Calculated properties

Va(N)^{×} (next to 4 Hf and 2 Ti) in tetragonal Ti2ZrHfN4 [P4/mmm] (vs. pure elements, 32 atoms/cell) was studied in SevenNet-0 (machine-learned potential), where its formation energy equals 3.46 eV.

tetragonal Mg3CaSr2 [P4/mmm] was studied in LDA, where its density of states within about 0.2 eV of the Fermi level equals 0.889 states/eV per atom.

tetragonal CuAg4 [P4/mmm] was studied in r²SCAN, where its volume equals 16.1 Å³ per atom.

Within MS-PBEl, Hf(Ta) in hexagonal MoW2Ta2N5 [P-6m2] (1/8 substitution) (remark: doubtful: it includes the strain energy of another functional's geometry) is found to have a substitution energy of -1.42 eV.

Within r²SCAN+D3(BJ), monoclinic YLiI4 [P2/m] (remark: doubtful) is found to have an electron effective mass of 0.77 electron masses.

Within r²SCAN, Va(Pd)^{×} (next to 4 La and 8 Pd) in tetragonal Pd6ZrLa [P4/mmm] (vs. pure elements, 32 atoms/cell) is found to have a formation energy of 1.31 eV.

Within r²SCAN+SOC, a (100)-oriented surface of orthorhombic Mo6Ti [Fmmm] (film thickness 4.7 Å) (remark: doubtful: it includes the strain energy of another functional's geometry) is found to have a surface energy of 3.23 J/m².

Within HSE06, a (11-20) thin film of Ca2SF2 (with a thickness of about 10 Å, orientation given in the ordered crystal's own axes) is found to have a calculated band gap of 3.96 eV.

trigonal SnAl5La3O14 [P321] was studied in SCAN (remark: doubtful: it includes the strain energy of another functional's geometry), where its formation energy equals -3.40 eV per atom.

Within r²SCAN, hexagonal Ga3FeMg2 [P63/mmc] is found to have a density of states within about 0.4 eV of the Fermi level of 0.377 states/eV per atom, a spin polarisation near the Fermi level of -29.26 % and a largest spin moment on one atom of 2.274 μB.

The (11-20) surface of LiBaBi [P63/mmc] (5.0 Å film) was studied in mBEEF (remark: doubtful: it includes the strain energy of another functional's geometry), where its surface energy equals 0.50 J/m².

Within HSE06, monoclinic TiCoScSi2 [C2/m] (remark: doubtful: it includes the strain energy of another functional's geometry) is found to have a formation energy of -0.74 eV per atom.

Within rMS-RPBEl, the (110) surface of La2Fe2P2N [C2/m] (10.4 Å film) is found to have a density of states within about 0.2 eV of the Fermi level of 0.661 states/eV per atom.

Within SCAN+rVV10, Pd(In)^{×} in hexagonal In3PdRh2Mg3 [P-62m] (vs. pure elements, 27 atoms/cell) (remark: doubtful: it includes the strain energy of another functional's geometry) is found to have a formation energy of 0.45 eV.

Within LDA+SOC, Ga substituting for Ge in Mg4Ir2GeSi [P-6m2] (1 in 4) is found to have a density of states within about 0.4 eV of the Fermi level of 0.321 states/eV per atom.

hexagonal Ga2S3 [P61] was studied in r²SCAN, where its formation energy equals -0.84 eV per atom. Experimentally, Ga2S3 (Cc) has a formation enthalpy of -122.8 kcal/mol (298 K).

Ag(Te)^{×} in orthorhombic SnZnAg2S2Te2 [Fmm2] (vs. pure elements, 32 atoms/cell) was studied in r²SCAN+rVV10, where its formation energy equals 1.58 eV.

Within PBEsol, triclinic InHgTlBr5Cl [P1] is found to have a highest zone-centre vibration of the computed cell of 233.6 cm⁻¹, a Poisson's ratio (Hill average) of 0.368, a longitudinal speed of sound in a polycrystal of 2.102 km/s, a transverse speed of sound in a polycrystal of 0.959 km/s and an elastic Debye temperature of 100.1 K.

Within PBEsol, the (001) surface of Co4CuSe8 [F-43m] (14.6 Å film) is found to have a density of states within about 0.2 eV of the Fermi level of 0.554 states/eV per atom.

A (100)-oriented surface of orthorhombic Ta2ZrC [Cmmm] (film thickness 4.8 Å) was studied in MGGAC, where its density of states within about 0.2 eV of the Fermi level equals 0.732 states/eV per atom.

Within r²SCAN, Ta(Sc)^{×} in cubic Fe4TaSc [F-43m] (calculated in a cell of 24 atoms) is found to have a density of states within about 0.4 eV of the Fermi level of 0.625 states/eV per atom, a spin polarisation near the Fermi level of 10.50 %, a net spin moment of the cell of 30.07 μB and a largest spin moment on one atom of 2.458 μB.

Within PBEsol, RbKAuAs [Ama2] is found to have a lattice constant a of 6.278 Å, a lattice constant b of 7.623 Å, a lattice constant c of 10.15 Å, a density of 5.423 g/cm³, a mean distance to the nearest neighbour of 2.955 Å and a shortest distance between two atoms of 2.491 Å.

A free-standing 2D crystal of monoclinic AlCuTe2 [Pm] (2 layers thick) was studied in HISS, where its ionization energy equals 5.24 eV.

tetragonal Co3MoTi4 [P4/mmm] was studied in PBEsol (remark: without LO-TO splitting), where its highest zone-center phonon equals 336 cm⁻¹.